Q: What does GGA-PBEsol give for TiHI (P6₃/mmc)?
A: The DOS near EF (about ±0.2 eV) is 0.881 states/eV per atom, the spin polarisation near the Fermi level is 99.29 % and the max. atomic spin moment ms is 1.682 Bohr magnetons.

Task: estimate the GGA-PBE result for ordered Sn₁.₅Ge₂.₅C (Imm2) ((001) plane strained biaxially by +3%) (remark: doubtful: the k-mesh, or the interpolation on it, may be too coarse).
Answer: DOS near EF (about ±0.2 eV) 0.204 states/eV per atom

Task: estimate the PBE+D3(BJ) result for Sb4SeTe5 (Cm) (at 8 GPa).
Answer: a 14.47 Å, b-axis length 3.978 Å, lattice constant c 8.928 Å, density 7.782 g/cm³, average nearest-neighbor distance ⟨dNN⟩ 2.833 Å and distance from antimony to the closest atom in its first coordination shell 2.693 Å

Task: estimate the rigid-ion Morse (force field) result for ZrTi3O8 (P-4m2) (-1.5% uniaxial strain along [001]).
Answer: volume per atom 12 Å³/atom

Q: What does GGA-PBE give for rhombohedral NbKO₃ (R3m) (-1% strain applied along the [0001] axis)?
A: The calculated energy band gap is 2.4 eV.

Q: What does PET-MAD-S 1.6 (machine-learned potential) give for InZr₂C MAX phase ((0001) plane strained biaxially by +1%)?
A: The volume per atom is 19 Å³/atom.

Task: estimate the MACE-MPA-0 (machine-learned potential) result for Hf₃TiC₃N (R3m) ((0001) plane strained biaxially by -0.5%).
Answer: volume per atom 12 Å³/atom

Task: estimate the GGA-PBE result for Pt₃V (Pm-3m) (in the unit cell of VZn₃).
Answer: average nearest-neighbor distance ⟨dNN⟩ 2.707 Å and average nearest-neighbor distance at the 12-coordinate Pt site 2.707 Å